- P6 Si1 Sn5 [Cm]: rVV10 mean atomic volume 26.4 Å³/atom
- Cu2 Mg1 Se1 Si1 Te3 [Cm], biaxial ε_∥ = +2.25%, (001) plane: r2SCAN mean atomic volume 26.6 Å³/atom
- Br1 F1 Pb1 [P2_1/m]: rVV10 (remark: doubtful) length of lattice vector a 6.147 Å
- Cu3 Ga2 Y1 [Cmmm]: PET-MAD-S 1.6 (machine-learned potential) G_H 62.27 GPa, E_VRH 156.1 GPa, ν_VRH 0.253, polycrystalline longitudinal sound velocity 5.007 km s⁻¹, transverse wave speed c_T in a polycrystalline solid 2.879 km s⁻¹, Debye temperature from elastic wave velocities 382.3 K
- Hg3 S2 Se2 Te2 Zn3 [Cm]: r²SCAN+D3(BJ) mean atomic volume 26.3 Å³/atom
- S5 Se1 Sn3 [P3m1]: rVV10 elastic constant C13 17.25 GPa, elastic constant C33 32.66 GPa, elastic constant C44 9.92 GPa, ν_VRH 0.266
- Ga1 Mn2 Ti1 [Fm-3m]: RPA@PBEsol (remark: doubtful: it includes the strain energy of another functional's geometry) formation energy from the elements -0.29 eV/atom
- In2 S3 Se1 Zn1 [Cm]: r²SCAN+D3(BJ)-ATM direction-averaged optical dielectric constant 5.805, long-wavelength refractive index n_∞ averaged over polarisation directions 2.409
- In1 Mo1 Nb6 [Pm-3]: PBEsol bulk modulus K 188 GPa
- Pb6 Si1 Sn1 [P3m1]: HSE06 mean atomic volume 37.7 Å³/atom
- Rb2SeBr4I2 [C2/m]: GW (G₀W₀@HSE06) computed energy gap 2.82 eV
- Mg4SiGe [R-3m]: PET-OMAD-S (machine-learned potential) formation energy from the elements -0.22 eV/atom
- RbMgTlF4 [I4mm]: r2SCAN hole effective mass (harmonic mean over directions) 1.181 m₀
- Ga1 Pd2 Y3 [P4/mmm]: rVV10 density of electronic states g(E) within roughly 0.2 eV on either side of the Fermi level 0.602 states/eV per atom
- Ge2 Si1 Sn1 [P-4m2]: r2SCAN mean atomic volume 24.7 Å³/atom
- Al2 As1 In2 Sb3 [P3m1]: PET-MAD-S 1.6+D3(BJ) (machine-learned potential) lowest zone-center optical phonon frequency (negative if imaginary) 30.65 cm^-1
- Sb2 Se1 Zn1 [R3m], lattice fixed to that of ZnSb2Te: PET-OMAD-S+D3(BJ) (machine-learned potential) (remark: without LO-TO splitting) highest-frequency Γ mode without LO–TO splitting 194 cm^-1
- Al5 Ni1 [C2/m]: PBEsol Debye temperature from elastic wave velocities 479.5 K
- Cu3N [Pm-3m], +1.5% uniaxial strain along [111]: HSE06 lowest zone-center optical phonon frequency (negative if imaginary) 101.2 cm^-1
- Al2 Bi1 La1 O6 [Imm2], under uniaxial strain of +3% in the [100] direction: SevenNet-0 (machine-learned potential) E_strain 7.141 meV atom⁻¹, stress along the uniaxial loading direction (positive for tension) 6.678 GPa
- Nb2 Pd1 [Fmmm], biaxial ε_∥ = -1%, (100) plane: PBEsol (remark: without LO-TO splitting) highest-frequency Γ mode without LO–TO splitting 240 cm^-1
- Y1 Zr3 [P-6m2]: r2SCAN basal-plane ρλ 17.69 10⁻¹⁶ Ω m², (ρλ)_c 35.96 10⁻¹⁶ Ω m²
- strontium zincate (SrZnO2) [Pnma]: r²SCAN+D3(BJ)-ATM (remark: without LO-TO splitting) highest-frequency Γ mode without LO–TO splitting 656 cm^-1
- Mg1 P4 Si2 Zn1 [I-4]: PET-OMAD-S (machine-learned potential) formation energy from the elements -0.35 eV/atom
- TaGa2Al [I4/mmm]: PBEsol formation energy from the elements -0.23 eV/atom
- Al3 As1 N1 P1 [P3m1], biaxial ε_∥ = +1%, (11-20) plane: HSE12 computed smallest direct gap 0.359 eV, E_strain 2.665 meV atom⁻¹, half-trace of the in-plane stress tensor (compression negative) 2.323 GPa
- lead pyroantimonate (Pb2Sb2O7) [C2/m]: PBEsol computed energy gap 1.39 eV
- Hg4 S3 Te1 [Pmn2_1]: PET-OMat-S (machine-learned potential) G_H 13.56 GPa, E_VRH 36.91 GPa, ν_VRH 0.361, polycrystalline longitudinal sound velocity 2.927 km s⁻¹, transverse wave speed c_T in a polycrystalline solid 1.365 km s⁻¹, Debye temperature from elastic wave velocities 148.5 K
- K2 O4 Rb1 Re1 [I-4], at a pressure of 5 GPa: r2SCAN (remark: without LO-TO splitting) highest-frequency Γ mode without LO–TO splitting 886 cm^-1
- ScYN2 [Pmmn]: rev-vdW-DF2 (remark: doubtful: it includes the strain energy of another functional's geometry) formation energy from the elements -2.05 eV/atom
- Ga1 Pt3 Ti2 [P4/mmm]: r2SCAN D_calc 13.40 g/cm3, avg. NN distance r_NN 2.727 Å, length of lattice vector a 3.349 Å, lattice parameter c 8.290 Å, average nearest-neighbor distance at the 8-coordinate Pt site 2.742 Å
- Ag1 I4 In1 [I-4], at a pressure of 3 GPa: PBEsol computed smallest direct gap 1.279 eV